Compound, System, Theory, Remark, Result
amorphous Al2O3 (bare surface), "one impact of a neutral 25 eV Ar atom, perpendicular impact 0.1 Å from the topmost atom (O), trajectory 0.10 Å from O at the top and 1.49 Å from Al at −0.5 Å relative to the top, substrate T = 0 K, depth referenced to the highest host atom, negative values above it", r²SCAN molecular dynamics, "one trajectory, not a mean; a learned potential made the glass", depth of the incident particle at 62.6 fs -0.16 Å; depth of the incident particle at 103.8 fs 0.07 Å; depth of the incident particle at 146.3 fs -0.09 Å; depth of the incident particle at 186.8 fs -0.45 Å; depth of the incident particle at 261.4 fs -1.37 Å; depth of the incident particle at 297.4 fs -1.87 Å
clean (100)-oriented aluminum surface, "one impact of a neutral 25 eV Ar atom, impact along the surface normal, target point offset 0.1 Å from the highest Al, initial lateral distances 0.10 Å to top Al and 1.90 Å to subsurface Al (2.1 Å deep), substrate temperature 0 K, depths referenced to the highest host atom, positive inward", r²SCAN molecular dynamics, "one trajectory, not a mean", depth of the incident particle at 63.2 fs -0.61 Å; depth of the incident particle at 105.3 fs -0.41 Å; depth of the incident particle at 147.7 fs -0.59 Å; depth of the incident particle at 190.6 fs -1.17 Å; depth of the incident particle at 245.1 fs -2.44 Å; depth of the incident particle at 268.5 fs -3.06 Å
rearranged form of bare β-Si3N4(0001), "one impact of a neutral 35 eV Ar atom, incident along the normal, aimed at a point 0.1 Å from the highest Si atom, on a line that passes 0.10 Å from Si 0.6 Å below the top and 1.66 Å from N at the top, slab at 0 K, depths below the host's highest atom, negative above it", r²SCAN molecular dynamics, "one trajectory, not a mean", depth of the incident particle at 50.3 fs -0.84 Å; depth of the incident particle at 70.6 fs -1.43 Å; depth of the incident particle at 90.8 fs -2.04 Å; depth of the incident particle at 110 fs -2.64 Å
"Si(100)-(2×1), with one Cl on each dimer atom", "one impact of a neutral 25 eV Cl atom, incident along the normal, on a line that passes 1.91 Å from Si 1.2 Å below the top and 0.14 Å from Si 2.5 Å below the top, slab at 0 K, depths below the host's highest atom, negative above it", r²SCAN molecular dynamics, "the slab is thin for this impact; one trajectory, not a mean", depth of the incident particle at 0.8 fs -4.55 Å; depth of the incident particle at 6.1 fs -3.92 Å; depth of the incident particle at 11.5 fs -3.29 Å; depth of the incident particle at 16.9 fs -2.66 Å; depth of the incident particle at 22.4 fs -2.03 Å; depth of the incident particle at 27.9 fs -1.40 Å